Calculated properties

[HSE06 on r2SCAN geometries] InGaZnO4 (amorphous), In atom (bonded to 5 O; to 6 O without the defect; 2.37 Å from the defect) at an O vacancy (charge +2; the missing O was bonded to 2 In and 2 Zn; nearest metals Zn at 2.2 Å, In at 2.4 Å, In at 2.4 Å, Ga at 3.0 Å and Zn at 3.5 Å) (remark: such values missed their lab check, which had only other elements; a learned potential made the glass; includes a lasting rearrangement of the glass): quadrupole coupling constant C_Q of ¹¹⁵In = 355 MHz